DFT results

compound	symmetry	case	functional	cell volume per atom [Å^3/atom]
PtN₂O₂	R-3m	-	rev-vdW-DF2	13.7
TiPd₂	I4/mmm	under 20 GPa pressure	OFR2	13.7
Zr₂AuGa₃	R-3m	-	PET-OMat-S (machine-learned potential)	17.8
Ta₂Pt₂AlIn	P-4m2	-	SevenNet-l3i5 (machine-learned potential)	19.7
Ta2WS4Se2	P3m1	-	vdW-DF3-opt2	20.2
GeSn₂Zn₃O₆	P4mm	-	rev-vdW-DF2	15.2
AlSiSb	P3m1	-3% biaxial strain in the (11-20) plane	MACE-MPA-0 (machine-learned potential)	25.7
ordered Mg₀.₁₂₅Zn₀.₈₇₅O	Cm	-0.8% isotropic strain within the (100) plane	r2SCAN	11.8